Calculated properties

PBEsol gives the NbFe$_{2}$AlC$_{2}$ (10$\bar{1}$2) surface [P6$_{3}$/mmc] (without spin polarization) a work function Φ of 4.27 eV.